DFT results

- molybdenum [#229], atomic sulfur adsorbed on the (110) surface, unreconstructed, with the step along [1-11], on the vicinal (5 4 -1) surface with terraces 11.5 Å wide, one S per 8.1 Å of step: r2SCAN+rVV10 on rescaled PBEsol geometries (remark: this method missed its lab check) step binding energy (most stable step site vs. most stable terrace site, positive if the step is favored) -0.14 eV, change in step energy per unit length on moving S from the terrace to the step 17 meV/Å, base-10 logarithm of the occupation of the most favourable step site relative to the most favourable terrace site (dilute Boltzmann approximation, 25 °C) -2.3, base-10 logarithm of the occupation of the most favourable step site relative to the most favourable terrace site (dilute Boltzmann approximation, 200 °C) -1.4, base-10 logarithm of the occupation of the most favourable step site relative to the most favourable terrace site (dilute Boltzmann approximation, 400 °C) -1.0
- tungsten [#229], foreign Al atom on the (110) crystal face, unreconstructed, with the step along [1-11], on the vicinal (5 4 -1) surface with terraces 11.6 Å wide, one Al per 8.2 Å of step: DFT (PBEsol) (remark: the same calculation in r2SCAN+rVV10 missed its lab check) step binding energy (most stable step site vs. most stable terrace site, positive if the step is favored) 0.21 eV, change in step energy per unit length on moving Al from the terrace to the step -25 meV/Å, base-10 logarithm of the occupation of the most favourable step site relative to the most favourable terrace site (dilute Boltzmann approximation, 25 °C) 3.5, base-10 logarithm of the occupation of the most favourable step site relative to the most favourable terrace site (dilute Boltzmann approximation, 200 °C) 2.2, base-10 logarithm of the occupation of the most favourable step site relative to the most favourable terrace site (dilute Boltzmann approximation, 400 °C) 1.5